Computed values

Formula & Case & Method & Remark & Thermochemical threshold at 0 K [eV] \\
\hline
gas-phase dissociative ionization e⁻ + CrCp(OH) → CrCp + OH⁺ + 2 e⁻ & - & r2SCAN-D4//ωB97X-D3(BJ) & not checked against measurements & 17.49 \\
the gas-phase dissociative ionization e⁻ + NbCl5(SMe2) → NbCl5⁺ + Me2S + 2 e⁻ & - & B2GP-PLYP-D3(BJ)//ωB97X-D3(BJ) & not checked against measurements & 11.14 \\
gas-phase dissociative electron attachment e⁻ + Se(NEtMe)2 → Se(NEtMe)⁻ + NEtMe & - & B2GP-PLYP-D3(BJ)//ωB97X-D3(BJ) & not checked against measurements & 0.34 \\
gas-phase dissociative electron ionization of MoCl₅(py) with loss of Cl⁺, leaving neutral MoCl₄(py) and 2 outgoing electrons & py: pyridine & PBE0-D3(BJ)//ωB97X-D3(BJ) & not checked against measurements & 14.83 \\